{"compound": "amorphous SiO2 with 4.1 OH per nm²", "system": "HfCl4 adsorbed on a full inhibitor layer of butylphosphonic acid (bound by BuPO3H2 + OH* → PC4H10O3* + H2O; 3.4 per nm²), 1.45 nm² cell", "method": "transition-state theory on rev-vdW-DF2//r2SCAN+rVV10", "remark": "not checked against measurements; one patch of a glass that a learned potential made; the slab has a lower form; with estimated vibrations", "activation energy of non-dissociative desorption at 250 °C (Arrhenius) [eV]": 1.56, "log10 of the molecular desorption rate constant in s⁻¹ at 150 °C": -1.5, "log10 of the molecular desorption rate constant in s⁻¹ at 250 °C": 2.1, "log10 of the molecular desorption rate constant in s⁻¹ at 350 °C": 4.5}
{"compound": "elementary step cyclo[CH(O)CH2CH2CHCHCH2CH2CH]* → 1,5-COD* + O* over Rh(211)", "system": "cod: 1,5-cyclooctadiene", "method": "harmonic transition-state theory on rev-vdW-DF2", "remark": "this method missed its lab check on barriers", "log10(k_f/s⁻¹) at 200 °C": 4.7, "log10(k_f/s⁻¹) at 300 °C": 6.2, "log10(k_f/s⁻¹) at 400 °C": 7.3, "log10(k_rev/s⁻¹) at 300 °C, per site at unit coverages": -1.1}
{"compound": "step in which adsorbed NCHO and adsorbed O react to give adsorbed NCO and adsorbed OH on Cu(111)", "method": "harmonic transition-state theory on optB88-vdW//rev-vdW-DF2", "remark": "the same calculation in rev-vdW-DF2 missed its lab check on barriers", "log10 of the site-normalized forward rate constant in s⁻¹ at unit coverages, 200 °C": 1.9, "log10 of the site-normalized forward rate constant in s⁻¹ at unit coverages, 300 °C": 3.9, "log10 of the site-normalized forward rate constant in s⁻¹ at unit coverages, 400 °C": 5.3, "log10(k_rev/s⁻¹) at 300 °C, per site at unit coverages": -6.2}
{"compound": "gaseous Hf(NMe2)3", "system": "name: tris(dimethylamido)hafnium", "method": "binary-encounter-Bethe (BEB) theory on Hartree-Fock orbitals with an ωB97M-V threshold", "remark": "not checked against measurements; Hartree-Fock's electronic state may differ from DFT's", "total electron impact ionisation cross-section at 50 eV [Å²]": 26.6, "total electron impact ionisation cross-section at 70 eV [Å²]": 28.1, "total electron impact ionisation cross-section at 100 eV [Å²]": 27.3, "total electron impact ionisation cross-section at 200 eV [Å²]": 21.6, "total electron impact ionisation cross-section at 500 eV [Å²]": 12.7, "total electron impact ionisation cross-section at 1000 eV [Å²]": 7.68}
{"compound": "hexagonal La2O3", "system": "manganese replacing lanthanum (MnLa), net spin moment: 3 μB for charge +1, 4 μB for charge 0, metastable defect configuration for charge 0", "method": "HSE06 hybrid DFT", "remark": "one charge is never the lowest (negative U); from an extrapolated curve; such barriers missed their lab check, and real ones can be far lower", "classical thermal barrier for electron capture from the 1D configuration-coordinate model, starting charge state +1 [eV]": 0.59}
{"compound": "OH-covered Cu2O(100) (5.6 bridging OH per nm²), a model for native Cu oxide", "system": "reaction Ru(EtCp)2 → C14H17Ru* + H* (by C-H scission, and then H2O leaves to the gas; Ru(EtCp)2 = bis(ethylcyclopentadienyl)ruthenium) at a full inhibitor layer of bis(dimethylamino)dimethylsilane (bound by SiMe2(NMe2)2 + H* → SiC4H12N* + C2H7N; 1.4 per nm²), less one molecule per cell,, in-plane cell area 1.43 nm²", "method": "HSE06-D3(BJ)//r2SCAN+rVV10", "remark": "not checked against measurements", "TS energy relative to separated reactants [eV]": 0.38, "reaction barrier from the adsorbed state [eV]": 1.82, "inhibitor-induced shift in transition-state energy (inhibited minus uninhibited surface, each at its best site) [eV]": -0.06, "reaction energy from the separated reactants to the adsorbed products [eV]": -0.01, "overall reaction energy, separated reactants to separated products [eV]": -0.52}
{"compound": "amorphous Al2O3 with 7.2 F per nm²", "system": "ligand transfer F* + AlCl(CH3)2 → Cl* + AlF(CH3)2, which hands Cl to a top Al atom (originally bonded to 2 O and 2 F), 1.11 nm² cell", "method": "transition-state theory on ωB97M-V//r2SCAN+rVV10", "remark": "r2SCAN+rVV10 missed its lab check on barriers; a higher saddle may lie on the way; one patch of a glass that a learned potential made; the products lie above the transition state; the surface is metastable, as it has a lower form", "log10 k_ads→TS (s⁻¹) at 150 °C, adsorbed state as reactant": 3.6, "log10 k_ads→TS (s⁻¹) at 250 °C, adsorbed state as reactant": 5.4, "log10 k_ads→TS (s⁻¹) at 350 °C, adsorbed state as reactant": 6.6}
{"compound": "underdense amorphous InGaZnO4 of density 4.75 g/cm³", "system": "O atom (bonded to 3 In; 3.47 Å from the defect) at an O vacancy (charge +2; the missing O was bonded to 2 In and 1 Ga; nearest metals Ga at 1.7 Å, In at 2.5 Å, In at 2.7 Å, Zn at 3.1 Å and In at 3.4 Å)", "method": "HSE06 on r2SCAN geometries", "remark": "such values missed their lab check; a learned potential made the glass", "¹⁷O NMR quadrupolar coupling parameter C_Q [MHz]": 4.36}
{"compound": "gas-phase dissociative ionization e⁻ + CoCp(N2) → CoCp + N2⁺ + 2 e⁻", "method": "PBE0-D3(BJ)//ωB97X-D3(BJ)", "remark": "not checked against measurements", "0 K thermochemical threshold energy [eV]": 16.89}
{"compound": "amorphous oxide with a metal composition of In:Ga:Zn = 5:1:6", "system": "In atom (bonded to 6 O at 2.15 to 2.32 Å), defect-free, melt-quenched sample 1", "method": "r2SCAN with semicore states", "remark": "such values missed their lab check, which had only other elements; a learned potential made the glass", "QCC C_Q for In-115 [MHz]": 126}
{"compound": "aqueous conversion of [Nb(C4H4O6)(OH)3(H2O)] (distorted octahedral, singlet, ligand bound by 1 alcohol O and 1 carboxyl O, protonated at alcohol O and carboxyl O) to [NbO(C4H4O6)(OH)(H2O)2] (octahedral, singlet, ligand bound by 1 alcohol O and 1 carboxyl O, protonated at alcohol O and carboxyl O)", "system": "balanced by liquid water; ligand, in any protonation state: L-tartrate", "method": "ωB97M-V/SMD//B3LYP-D4 with no outer waters", "remark": "not checked against measurements", "change in standard Gibbs free energy at 25 °C [kJ/mol]": 6.8}
{"compound": "SiMe3(OMe) adsorbed on bare Si(100), with buckled dimers (p(2×2))", "system": "coverage 0.85 per nm², reacted: split into SiC3H9O (on Si) and CH3 (on Si), 1 C-O bond opened", "method": "RPBE-D3//r2SCAN+rVV10", "remark": "the same calculation in r2SCAN+rVV10 missed its lab check; other products may be lower", "reaction energy for chemisorption from the gas, with reaction at the surface (negative = exothermic) [eV]": -3.69}
{"compound": "H diffusing outward at the Ru(0001) surface", "system": "the most weakly bound atom of an adsorbed layer of 10.5 H atoms/nm² (6 per cell), with the others left on the surface, from its most stable site 2.15 to 4.3 Å deep to that up to 2.15 Å deep, no tunneling", "method": "BEEF-vdW + harmonic transition-state theory on rescaled rev-vdW-DF2 geometries and vibrations", "remark": "not checked against measurements", "log₁₀(k/s⁻¹) at 200 °C": 5.7, "log₁₀(k/s⁻¹) at 300 °C": 7.0, "log₁₀(k/s⁻¹) at 400 °C": 7.9}
{"compound": "amorphous In-Ga-Zn oxide (In:Ga:Zn = 1:3:2)", "system": "Ga atom (bonded to 4 O; 3.03 Å from the defect) at an O vacancy (charge +2; the missing O was bonded to 2 In and 1 Ga; nearest metals Ga at 2.0 Å, Ga at 2.4 Å, In at 2.4 Å, In at 3.0 Å and Ga at 3.0 Å)", "method": "r2SCAN meta-GGA", "remark": "such values missed their lab check; a learned potential made the glass; includes a lasting rearrangement of the glass", "nuclear quadrupole coupling constant C_Q of ⁷¹Ga [MHz]": 15.0, "electric-field-gradient (EFG) asymmetry η": 0.57}
{"compound": "solid Ga(Me)3", "system": "crystal of discrete molecules packed in C2/c, 8 f.u. in the primitive cell", "method": "rev-vdW-DF2", "remark": "this method missed its lab check on differences between like compounds; this functional's sublimation energies depend on the pseudopotentials", "electronic energy change on sublimation (no vibrational terms) [kJ/mol]": 53.1, "solid-to-gas enthalpy change at 298 K [kJ/mol]": 45.4, "static sublimation energy without molecular relaxation [kJ/mol]": 55.1, "single-molecule energy change on optimisation in vacuo from the solid-state geometry [kJ/mol]": -2.0}
{"compound": "bare W(110) slab", "system": "O atom (in Cl3MoO; bonded to Mo, and to W of the surface) of the adsorbed product of the step MoOCl4 → MoOCl3* + Cl*, areal coverage of 0.88 per square nanometer", "method": "PBEsol ΔSCF on r2SCAN+rVV10 geometries", "remark": "not checked against measurements; not fully relaxed in its magnetic state; the product may have lower forms", "O 1s core-electron binding energy shift (ΔCEBE) relative to O bound to Mo in an isolated MoOCl4 molecule once the adsorbate-free substrate's work function is added [eV]": -4.01}
{"compound": "an isolated pair of neutral Ca and Co atoms", "system": "lowest electronic state found, relative to the separate atoms", "method": "scalar-relativistic LDA", "remark": "not checked against measurements", "pair potential V(r) at r = 1.1 Å [eV]": 31.31, "pair potential V(r) at r = 1.2 Å [eV]": 16.85, "pair potential V(r) at r = 1.3 Å [eV]": 8.015, "pair potential V(r) at r = 1.4 Å [eV]": 2.858, "pair potential V(r) at r = 1.5 Å [eV]": 0.036, "pair potential V(r) at r = 1.6 Å [eV]": -1.361}
{"compound": "SiH3Cl* → SiH2Cl* + H* on Si-terminated C54-TiSi2(111) with 17.6 Ti/nm² preadsorbed", "system": "slab cell with a surface area of 1.36 nm²", "method": "rev-vdW-DF2", "remark": "this method missed its lab check on clean surfaces' barriers; the program warned about an electronic state; the path may rise further; only an estimate, as no saddle converged; a reactant or product has no intact minimum; further bonds break past the saddle", "E_TS − E(gas-phase reactant) [eV]": -0.53}
{"compound": "Ga–Re pair (neutral atoms, isolated)", "system": "different orbitals for different spins, lowest state found", "method": "scalar-relativistic r2SCAN", "N↑ − N↓ at 0.8 Å separation": 0.00, "N↑ − N↓ at 0.9 Å separation": 0.00, "N↑ − N↓ at 1 Å separation": 0.00, "N↑ − N↓ at 1.1 Å separation": 0.00, "N↑ − N↓ at 1.2 Å separation": 2, "N↑ − N↓ at 1.3 Å separation": 2}
{"compound": "dissociative attachment process e + SiH2(NH2) → H + SiH(NH2)⁻ in the gas phase", "method": "B2GP-PLYP-D3(BJ)//ωB97X-D3(BJ)", "remark": "not checked against measurements", "0 K thermochemical threshold energy [eV]": 2.28}
{"compound": "hydrolysis of the Si–Cl bond of SiCl3-Cl in water", "system": "model with 3 extra explicit waters, reacting associatively in pure water", "method": "DLPNO-CCSD(T)/CBS//B3LYP-D4 plus ωB97M-V/SMD solvation", "remark": "this method missed its lab check; the change with temperature is unreliable", "log10 of the Eyring rate constant per bond (s⁻¹) in pure water at 80 °C": 4.1, "log10 of the Eyring rate constant per bond (s⁻¹) in pure water at 160 °C": 4.4}
{"compound": "[Co(HO2)3(H2O)3]⁻(aq)", "system": "octahedral, quartet, ligand bound by 3 O, protonated at O ×3; ligand, in any protonation state: peroxide", "method": "ωB97M-V/SMD//B3LYP-D4 with 12 explicit outer waters", "net intrinsic atomic orbital charge of the outer-sphere water molecules [e]": -0.34}
{"compound": "hydroxylated monoclinic HfO2(-111), with 2.3 terminal OH and 2.3 bridging OH per nm²", "system": "reaction MoO2Cl2 → MoO2Cl* + Cl*, 1.31 nm² cell, gas at 10 Pa", "method": "transition-state theory on ωB97M-V//r2SCAN+rVV10", "remark": "r2SCAN+rVV10 missed its lab check on sticking probabilities; no saddle was found; other bonds change too; the product can fall back, so it assumes a further step that takes 1 s", "log₁₀ of the net reaction rate per surface site (s⁻¹) at 150 °C, side reactions ignored": -0.6, "log₁₀ of the net reaction rate per surface site (s⁻¹) at 250 °C, side reactions ignored": -0.3, "log₁₀ of the net reaction rate per surface site (s⁻¹) at 350 °C, side reactions ignored": -0.1, "log₁₀ of the net reaction rate per surface site (s⁻¹) at 450 °C, side reactions ignored": 0.1}
{"compound": "polar orthorhombic (Pca21) HfO2 with Sr on 3.12% of the cation sites and compensating vacancies on 1.56% of the O sites", "system": "stress-free, one quasi-random Hf31SrO63 cell", "method": "HSE06 hybrid DFT", "ε_r^S (static, mean)": 21.0, "static dielectric tensor component ε_11 at fixed strain, with 1 along the long axis a": 18.8, "static relative permittivity ε_r along the b axis at constant strain": 22.1, "static dielectric constant parallel to the polarization axis c at constant strain": 22.2}